| Crystal | Case | Theory | Remark | Result |
|---|---|---|---|---|
| α-cristobalite SiO2(101) with 4.9 single silanols per nm² | band of the bend of OH bonded to Si (the highest in wavenumber of 3 such; one mode per cell) at the reacting site before the step Hf-O-H* + ZrCl4 → Hf-O-ZrCl3* + HCl (earlier: HfCl4 binds at O-H and loses Cl as HCl, then H2O replaces the grafted group's Cl with OH, releasing HCl (three times)), 1.6 nm² cell | GGA-PBEsol | such values missed their lab check in r2SCAN+rVV10 | harmonic wavenumber 1108 cm-1 |
| c-Si | defect pair of carbon at a substitutional site and an interstitial oxygen atom (C_Si–O_i), charge 0, Cs symmetry, local vibrational mode: the 2nd highest of 5 | HSE06 at r²SCAN's lattice | - | harmonic wavenumber (64-site cell, one k-point) 695 cm-1 |